Calculations on HfTa4C2N3 in R3m (at 8 GPa) with SCAN yield a volume of 10.7 Å³/atom.
Calculations on InGa3N3As in P3m1 with GGA-PBE yield a density of 5.907 g/cm³, a mean distance to the nearest neighbour of 2.068 Å, a lattice constant a of 3.494 Å, a lattice constant c of 11.72 Å and a mean distance from the N site to its 4 nearest neighbours of 2.097 Å.
Calculations on ordered GaTe0.25Se0.75 in P3m1 (uniaxial [0001] strain of +1%, laterally clamped) with r²SCAN+D3(BJ) yield an electron effective mass of 0.13 m_e.
With MACE-MPA-0 (machine-learned potential), we obtain for YBiAl2O6 in I-42m a volume of 10.8 Å³/atom.
Calculations on Ba2InVO6 in P4/mmm with GGA-PBE (remark: doubtful: it includes the strain energy of another functional's geometry) yield a formation energy of -2.51 eV/atom.
Calculations on In4PAs3 in R3m (-1.2% uniaxial strain along [11-20]) with r²SCAN yield an energy relative to the unstrained cell of 1.058 meV/atom and a uniaxial stress, positive in tension of -1.011 GPa.
Calculations on ordered Zr0.25Ti0.75O2 in Pm (+2% strain applied along the [100] axis) with HSE yield a calculated band gap of 4.37 eV.
Calculations on Na3H6TaO7 in R3 with MACE-MPA-0 (machine-learned potential) yield a volume of 10.4 Å³/atom.
Calculations on BaSrZr2O6 in P4/mmm (under biaxial strain of -0.8% in the (110) plane) with GGA-PBEsol yield an electron effective mass of 0.48 m_e.
In the lab, SiO2 (amorphous) shows an electron mass of 0.5 m_e (film, tunnelling effective mass, thermally grown thin oxide, Fowler-Nordheim tunnelling). Calculations on SiO2 in P6222 (+0.75% shear strain between [1-100] and [11-20]) with GGA-PBEsol yield an electron effective mass of 0.53 m_e.
With GGA-PBEsol, we obtain for a nanosheet of TaW2S3Se3 a calculated band gap of 0.00 eV.
Calculations on Bi2RuFeO6 in Pmm2 with rev-vdW-DF2 (remark: doubtful) yield a formation energy of -1.15 eV/atom.
With GGA-PBE, we obtain for ordered Ge1.5Si1.5N4 in Pm (+3% equibiaxial strain in (100), other strain components zero) a mean distance to the nearest neighbour of 1.810 Å, a shortest distance from Ge to its first shell of neighbours of 1.867 Å and a longest distance from Ge to its first shell of neighbours of 1.915 Å.
Calculations on a nanosheet of BiSb3Se2Te4 (ΔL/L_0 = +1.6% along the in-plane direction orthogonal to a shortest lattice vector, other dimensions clamped) with GGA-PBEsol yield a calculated band gap of 0.52 eV.
With GGA-PBE, we obtain for ZrHfO4 in P-4m2 (at 6 GPa) an electron effective mass of 0.85 m_e.
Calculations on B2SbAs in R3m with SevenNet-l3i5 (machine-learned potential) yield a volume of 16.0 Å³/atom.
Calculations on In2GaN3 in Cc with revPBE (remark: doubtful: it includes the strain energy of another functional's geometry) yield a formation energy of 0.04 eV/atom.
Calculations on ScPbPBr2 in P-6m2 with DFT-LDA yield a volume of 33.8 Å³/atom.
Calculations on ScAlO3 in R3 (keeping the GaAlO3 lattice) with GGA-PBE (remark: doubtful) yield a hole mass (harmonic mean over directions) of 2.720 m_e.
Calculations on Ca2Pb3Sn3 in P-4m2 (+1.5% equibiaxial strain in (001), other strain components zero) with PET-OMAD-S (machine-learned potential) yield an energy relative to the unstrained cell of 3.675 meV/atom and a mean in-plane stress, positive in tension of 1.374 GPa.
Measurements on Fe (Im-3m) at ambient pressure find a Young's modulus of 210 GPa (99% Fe) and a C11 of 233.1 GPa (single crystal, 298 K, adiabatic). Measurements on Fe (α bcc, Im-3m) at ambient pressure find a shear modulus of 82 GPa. Calculations on bcc Fe (pressurized to 2 GPa) with r²SCAN yield a density of states within about 0.2 eV of the Fermi level of 0.743 states/eV per atom, a mean Fermi velocity of 4.387 10⁵ m/s, a spin polarisation near the Fermi level of -67.25 %, a shear modulus (Hill average) of 65.74 GPa, a Young's modulus (Hill average) of 176.9 GPa and an elastic constant C11 of 237.8 GPa.
With HSE06@PBE, we obtain for Y2Ga2AlInN6 in P1 (-0.75% strain applied along the [001] axis) a calculated smallest direct gap of 3.648 eV.
With GGA-PBEsol, we obtain for W2In2BC in Amm2 a density of states within about 0.2 eV of the Fermi level of 0.468 states/eV per atom.
With PET-MAD-S 1.6 (machine-learned potential), we obtain for ordered Sn0.5Si0.5C in P3m1 (+1.5% strain applied along the [1-100] axis) an energy relative to the unstrained cell of 2.713 meV/atom and a uniaxial stress, positive in tension of 4.407 GPa.